Calculated properties

| formula | method | remark | result |
|---|---|---|---|
| a single Na adatom on bare RuAl(110) | transition-state theory on rev-vdW-DF2 | the same calculation in r2SCAN+rVV10 missed its lab check on barriers | rate per path of hopping in the second easiest direction (25 °C) 3.3e+09 s⁻¹; rate per path of hopping in the second easiest direction (100 °C) 1.2e+10 s⁻¹; rate per path of hopping in the second easiest direction (250 °C) 5e+10 s⁻¹ |
| individual Si atom on the (110) surface of Ir | transition-state theory on r²SCAN+rVV10 with PBEsol's prefactor | this method missed its lab check on barriers; the program warned about an electronic state; the slab's magnetism may be an artefact | rate per path of hopping in the second easiest direction (25 °C) 3.3e-07 s⁻¹; rate per path of hopping in the second easiest direction (100 °C) 0.0021 s⁻¹; rate per path of hopping in the second easiest direction (250 °C) 45 s⁻¹; rate per path of hopping in the second easiest direction (400 °C) 11000 s⁻¹ |
| a single Y adatom on W(100) | transition-state theory on r²SCAN+rVV10 | this method missed its lab check on barriers; the program warned about an electronic state; the slab's magnetism may be an artefact | rate per path of hopping in the second easiest direction (25 °C) 4.7e-06 s⁻¹; rate per path of hopping in the second easiest direction (100 °C) 0.018 s⁻¹; rate per path of hopping in the second easiest direction (250 °C) 210 s⁻¹; rate per path of hopping in the second easiest direction (400 °C) 38000 s⁻¹ |
| one adsorbed In atom on the bare (101̄0) surface of AlN | transition-state theory on rev-vdW-DF2 with r²SCAN+rVV10's prefactor | the same calculation in r2SCAN+rVV10 missed its lab check on barriers | rate per path of hopping in the second easiest direction (25 °C) 0.053 s⁻¹; rate per path of hopping in the second easiest direction (100 °C) 28 s⁻¹; rate per path of hopping in the second easiest direction (250 °C) 35000 s⁻¹; rate per path of hopping in the second easiest direction (400 °C) 1.8e+06 s⁻¹ |
| isolated Pd adatom on H-terminated Si(100)-(2×1) (one H per dimer atom) | transition-state theory on PBEsol with r²SCAN+rVV10's prefactor | the same calculation in r2SCAN+rVV10 missed its lab check on barriers; the adatom is metastable, as it's lower once it enters or rearranges the surface | rate per path of hopping in the second easiest direction (25 °C) 110 s⁻¹; rate per path of hopping in the second easiest direction (100 °C) 14000 s⁻¹; rate per path of hopping in the second easiest direction (250 °C) 3.3e+06 s⁻¹; rate per path of hopping in the second easiest direction (400 °C) 7e+07 s⁻¹ |
| individual Mg atom on the (110) surface of Rh | transition-state theory on RPBE with PBEsol's prefactor | the same calculation in r2SCAN+rVV10 missed its lab check on barriers | rate per path of hopping in the second easiest direction (25 °C) 4.9e-06 s⁻¹; rate per path of hopping in the second easiest direction (100 °C) 0.020 s⁻¹; rate per path of hopping in the second easiest direction (250 °C) 260 s⁻¹; rate per path of hopping in the second easiest direction (400 °C) 50000 s⁻¹ |
| individual Nb atom on the (211) surface of Mo | transition-state theory on PBEsol with r²SCAN+rVV10's prefactor | the same calculation in r2SCAN+rVV10 missed its lab check on barriers | rate per path of hopping in the second easiest direction (25 °C) 9.9e-31 s⁻¹; rate per path of hopping in the second easiest direction (100 °C) 3.4e-22 s⁻¹; rate per path of hopping in the second easiest direction (250 °C) 1.8e-12 s⁻¹; rate per path of hopping in the second easiest direction (400 °C) 4.5e-07 s⁻¹ |
| one adsorbed Zn atom on the bare (110) surface of InAs | transition-state theory on PBEsol with r²SCAN+rVV10's prefactor | the same calculation in r2SCAN+rVV10 missed its lab check on barriers | rate per path of hopping in the second easiest direction (25 °C) 71 s⁻¹; rate per path of hopping in the second easiest direction (100 °C) 14000 s⁻¹; rate per path of hopping in the second easiest direction (250 °C) 6.1e+06 s⁻¹; rate per path of hopping in the second easiest direction (400 °C) 1.8e+08 s⁻¹ |
| one adsorbed Ta atom on the bare (110) surface of NiAl | transition-state theory on r²SCAN+rVV10 | this method missed its lab check on barriers | rate per path of hopping in the second easiest direction (25 °C) 6.5e-06 s⁻¹; rate per path of hopping in the second easiest direction (100 °C) 0.025 s⁻¹; rate per path of hopping in the second easiest direction (250 °C) 300 s⁻¹; rate per path of hopping in the second easiest direction (400 °C) 56000 s⁻¹ |
| individual titanium atom adsorbed on the (110) surface of copper under an equibiaxial compressive strain of 3% | transition-state theory on PBEsol with r²SCAN+rVV10's prefactor | not checked against measurements; the adatom is metastable, as it's lower once it enters or rearranges the surface | rate per path of hopping in the second easiest direction (25 °C) 2e-17 s⁻¹; rate per path of hopping in the second easiest direction (100 °C) 1.6e-11 s⁻¹; rate per path of hopping in the second easiest direction (250 °C) 9.2e-05 s⁻¹; rate per path of hopping in the second easiest direction (400 °C) 0.50 s⁻¹ |
| one adsorbed Bi atom on the bare (101̄0) surface of GaN | transition-state theory on rev-vdW-DF2 with r²SCAN+rVV10's prefactor | the same calculation in r2SCAN+rVV10 missed its lab check on barriers | rate per path of hopping in the second easiest direction (25 °C) 6.8e-12 s⁻¹; rate per path of hopping in the second easiest direction (100 °C) 5e-07 s⁻¹; rate per path of hopping in the second easiest direction (250 °C) 0.17 s⁻¹; rate per path of hopping in the second easiest direction (400 °C) 200 s⁻¹ |
| individual Mg atom on the (110) surface of Al | transition-state theory on PBEsol with r²SCAN+rVV10's prefactor | the same calculation in r2SCAN+rVV10 missed its lab check on barriers | rate per path of hopping in the second easiest direction (25 °C) 4.1 s⁻¹; rate per path of hopping in the second easiest direction (100 °C) 1100 s⁻¹; rate per path of hopping in the second easiest direction (250 °C) 650000 s⁻¹; rate per path of hopping in the second easiest direction (400 °C) 2.2e+07 s⁻¹ |
| a single H adatom on bare InP(110) | transition-state theory on rev-vdW-DF2 with r²SCAN+rVV10's prefactor | the same calculation in r2SCAN+rVV10 missed its lab check on barriers | rate per path of hopping in the second easiest direction (25 °C) 9e-08 s⁻¹; rate per path of hopping in the second easiest direction (100 °C) 0.0011 s⁻¹; rate per path of hopping in the second easiest direction (250 °C) 52 s⁻¹; rate per path of hopping in the second easiest direction (400 °C) 22000 s⁻¹ |